Compound; Symmetry; Case; Method; Result; observed
lithium iodide; Fm3̄m, #225; (110) slab, 8.5 Å film; HSE06@PBE; EA 2.0 eV; LiI (Fm-3m): electron affinity = 1.4 eV
Pd2Si; I4/mmm; neutral Si-on-Pd antisite, under +1.5% of biaxial strain in the (001) plane, 24-atom cell; DFT-LDA; DOS near EF (about ±0.4 eV) 0.454 states/eV per atom; -